Computed values

reaction Ru(EtCp)(dmpd)* → Ru(cyclo[C(CHCH3)CHCHCHCH])(dmpd)* + H* on Ru(0001) precovered with 10.1 H per nm², 1.59 nm² cell, dmpd: 2,4-dimethylpentadienyl by harmonic transition-state theory on RPBE//rev-vdW-DF2 (remark: the search may have missed a lower arrangement of the layer; may be too fast, as any rise to the separated fragments isn't counted; the reactant is unbound in this method, so this means little) → log10 of the forward rate coefficient in s⁻¹ at 200 °C 2.2, log10 of the forward rate coefficient in s⁻¹ at 300 °C 4.0, log10 of the forward rate coefficient in s⁻¹ at 400 °C 5.3